First-principles data

Q: What does r²SCAN give for indium gallium aluminum phosphide (In$_{3}$GaAl$_{2}$P$_{6}$) (space group P3m1)?
A: The computed maximum gap around the Fermi energy is 1.240 eV and the computed E$_{LUMO}$ − E$_{HOMO}$ is 1.240 eV.

Task: estimate the GGA-PBEsol result for the point defect $\mathrm{V_{Sn}}^{0}$ in ZnSnO$_{3}$ (zinc metastannate) (space group R32) (40-atom cell).
Answer: computed maximum gap around the Fermi energy 1.203 eV and computed E$_{LUMO}$ − E$_{HOMO}$ 0.000 eV
Measurements on ZnSnO3 (phase not stated) find a band gap of 3.5 eV (1e+20 carriers per cm³).

Task: estimate the GFN1-xTB (tight binding) result for Te substituting for As in B2NAs (space group P-4m2) (1 in 8).
Answer: computed maximum gap around the Fermi energy 1.391 eV and computed E$_{LUMO}$ − E$_{HOMO}$ 0.000 eV

Q: What does HSE03 give for a neutral O vacancy (4-fold site) in Ba2LaNbO6 (space group C2/m) (40-atom cell)?
A: The computed maximum gap around the Fermi energy is 3.207 eV and the computed E$_{LUMO}$ − E$_{HOMO}$ is 0.000 eV.

Task: estimate the GFN1-xTB (tight binding) result for Ge$_{2}$Si (space group Pmn2$_{1}$).
Answer: computed maximum gap around the Fermi energy 0.258 eV and computed E$_{LUMO}$ − E$_{HOMO}$ 0.258 eV

Q: What does GGA-PBEsol give for In$_{3}$Al$_{2}$P$_{4}$As (space group Cm)?
A: The computed maximum gap around the Fermi energy is 1.130 eV and the computed E$_{LUMO}$ − E$_{HOMO}$ is 1.130 eV.

Task: estimate the r²SCAN result for the point defect $\mathrm{Ge_{Sb}}$ in ordered In$_{0.5}$Al$_{0.5}$Sb (space group P$\bar{4}$m2) (1 in 16).
Answer: computed maximum gap around the Fermi energy 0.937 eV and computed E$_{LUMO}$ − E$_{HOMO}$ 0.000 eV

Q: What does HSEsol give for strontium hafnium zirconium oxide (Sr$_{2}$HfZrO$_{6}$) (space group I4/m)?
A: The computed maximum gap around the Fermi energy is 5.429 eV and the computed E$_{LUMO}$ − E$_{HOMO}$ is 5.429 eV.